Within SCAN, Zr2TiPdSi4 (No. 6) (uniaxial [001] strain of +3%) is found to have a density of electronic states g(E) within roughly 0.2 eV on either side of the Fermi level of 0.379 states/eV per atom. HfTa3C2O2 (No. 156) was studied in GGA-PBE, where its density of electronic states g(E) within roughly 0.2 eV on either side of the Fermi level equals 0.389 states/eV per atom. AgCuAu2 (No. 123) was studied in LDA, where its density of electronic states g(E) within roughly 0.2 eV on either side of the Fermi level equals 0.294 states/eV per atom and its mean magnitude of the group velocity on the Fermi surface equals 10.58 10⁵ m/s. Within GGA-PBEsol, TiCrCN (No. 160) (remark: not the ground state) is found to have a density of electronic states g(E) within roughly 0.2 eV on either side of the Fermi level of 0.754 states/eV per atom, a mean magnitude of the group velocity on the Fermi surface of 2.347 10⁵ m/s, a spin polarisation of the electronic states near the Fermi level of 42.49 %, a maximum site-projected spin moment of 1.607 μB, a direction-averaged ω_p of 4.683 eV and an unscreened plasma energy in the basal plane of 4.622 eV. Within r²SCAN, Mo2Ag2Cu (No. 107) ([100], [001] shear strain component = +6.75%) is found to have a density of electronic states g(E) within roughly 0.2 eV on either side of the Fermi level of 0.698 states/eV per atom. Within GGA-PBE, PtNiSi (No. 216) is found to have a density of electronic states g(E) within roughly 0.2 eV on either side of the Fermi level of 0.547 states/eV per atom and a mean magnitude of the group velocity on the Fermi surface of 5.403 10⁵ m/s. Within rVV10, NbS2 (R-3m) is found to have a density of electronic states g(E) within roughly 0.2 eV on either side of the Fermi level of 0.568 states/eV per atom and a mean magnitude of the group velocity on the Fermi surface of 4.555 10⁵ m/s. Within LDA, silver indium disulfide (No. 166) (remark: doubtful) is found to have a density of electronic states g(E) within roughly 0.2 eV on either side of the Fermi level of 0.199 states/eV per atom and a mean magnitude of the group velocity on the Fermi surface of 3.836 10⁵ m/s. L12 PdCu3 was studied in r2SCAN+rVV10, where its density of electronic states g(E) within roughly 0.2 eV on either side of the Fermi level equals 0.347 states/eV per atom. In experiments on unstrained VPt3 (phase not stated), the ordered moment is 1 μB (for V, 1.7 K, atomically ordered). L12 VPt3 (constrained to the FePt3 lattice) was studied in r²SCAN, where its density of electronic states g(E) within roughly 0.2 eV on either side of the Fermi level equals 0.899 states/eV per atom, its mean magnitude of the group velocity on the Fermi surface equals 3.168 10⁵ m/s, its spin polarisation of the electronic states near the Fermi level equals 61.43 % and its maximum site-projected spin moment equals 1.602 μB. Within r²SCAN, A15 trivanadium silicide (+2% equibiaxial strain in (001)) is found to have a density of electronic states g(E) within roughly 0.2 eV on either side of the Fermi level of 1.273 states/eV per atom. Within SCAN, Li3Ga2 (No. 166) (constrained to the Li3Al2 lattice) is found to have a density of electronic states g(E) within roughly 0.2 eV on either side of the Fermi level of 0.190 states/eV per atom. ZrTiGeSi3 (C2) was studied in GGA-PBE, where its density of electronic states g(E) within roughly 0.2 eV on either side of the Fermi level equals 0.362 states/eV per atom. AgGeF6 (P-1) was studied in WC (remark: doubtful: the average over energy may be far from the value at the Fermi level itself, and can even change the other way), where its density of electronic states g(E) within roughly 0.2 eV on either side of the Fermi level equals 0.715 states/eV per atom. zincblende iron mononitride (No. 216) (+0.5% equibiaxial strain in (001)) was studied in r²SCAN, where its density of electronic states g(E) within roughly 0.2 eV on either side of the Fermi level equals 0.550 states/eV per atom, its mean magnitude of the group velocity on the Fermi surface equals 4.065 10⁵ m/s, its E_strain equals 0.462 meV per atom and its mean in-plane stress σ_∥ (positive = tensile) equals 1.532 GPa. Within AM05, Nb2Zr2N3 (I4/mmm) (+3.6% uniaxial strain along [110]) is found to have a density of electronic states g(E) within roughly 0.2 eV on either side of the Fermi level of 0.456 states/eV per atom, an E_strain of 15.78 meV per atom and an applied uniaxial stress (σ > 0 for tension) of 11.16 GPa. Within LDA, orthorhombic NiGe (Pnma) (-1% uniaxial strain along [010]) is found to have a density of electronic states g(E) within roughly 0.2 eV on either side of the Fermi level of 0.264 states/eV per atom, an E_strain of 0.382 meV per atom and an applied uniaxial stress (σ > 0 for tension) of -1.136 GPa. Within GGA-PBE, dinickel phosphide (No. 189) (uniaxial [0001] strain of -3.6%) is found to have a density of electronic states g(E) within roughly 0.2 eV on either side of the Fermi level of 0.624 states/eV per atom and an applied uniaxial stress (σ > 0 for tension) of -4.546 GPa. WAs (No. 109) was studied in GGA-PBEsol, where its density of electronic states g(E) within roughly 0.2 eV on either side of the Fermi level equals 0.634 states/eV per atom, its mean magnitude of the group velocity on the Fermi surface equals 4.093 10⁵ m/s, its arithmetic mean of the Voigt and Reuss shear moduli equals 87.26 GPa, its Young's modulus E in the Hill approximation equals 231.5 GPa, its second-order elastic constant C11 equals 335.1 GPa and its second-order elastic constant C12 equals 196.4 GPa. Within GGA-PBEsol, rocksalt lanthanum monosulphide (No. 225) is found to have a density of electronic states g(E) within roughly 0.2 eV on either side of the Fermi level of 0.550 states/eV per atom and a mean magnitude of the group velocity on the Fermi surface of 7.188 10⁵ m/s. When Au (Fm-3m) is measured, the shear modulus is 28 GPa (fcc, polycrystal), the Young's modulus is 78 GPa (293 K), the C11 is 189 GPa (fcc) and the C12 is 157 GPa (fcc). gold was studied in GGA-PBE, where its density of electronic states g(E) within roughly 0.2 eV on either side of the Fermi level equals 0.291 states/eV per atom, its mean magnitude of the group velocity on the Fermi surface equals 13.32 10⁵ m/s, its arithmetic mean of the Voigt and Reuss shear moduli equals 19.33 GPa, its Young's modulus E in the Hill approximation equals 55.48 GPa, its second-order elastic constant C11 equals 156.8 GPa and its second-order elastic constant C12 equals 134.3 GPa. Ti3Ru5 (No. 229) was studied in GGA-PBE, where its density of electronic states g(E) within roughly 0.2 eV on either side of the Fermi level equals 0.895 states/eV per atom, its spin polarisation of the electronic states near the Fermi level equals -17.03 % and its maximum site-projected spin moment equals 0.859 μB. Within GGA-PBE, MgHg2N2 (I4/mcm) is found to have a density of electronic states g(E) within roughly 0.2 eV on either side of the Fermi level of 0.755 states/eV per atom and an energy per atom referenced to the P-3m1 structure of 593.6 meV per atom. Within GGA-PBE, Ti2PdZn (No. 123) is found to have a density of electronic states g(E) within roughly 0.2 eV on either side of the Fermi level of 1.113 states/eV per atom and a mean magnitude of the group velocity on the Fermi surface of 2.586 10⁵ m/s.